Computed values

crystal, symmetry, system, functional, enthalpy change ΔH at a tensile strain of 13.8% [meV/atom], enthalpy change ΔH at a tensile strain of 15% [meV/atom], enthalpy change ΔH at a tensile strain of 15.6% [meV/atom], enthalpy change ΔH at a tensile strain of 16.2% [meV/atom], enthalpy change ΔH at a tensile strain of 17.5% [meV/atom]
GaSb, F-43m, "under a constant hydrostatic tension of 2 GPa, in tension along [111], other stresses relaxed, stress and strain counted from the hydrostatic state", r2SCAN meta-GGA, 123.1, 140.2, 148.6, 157.0, 173.0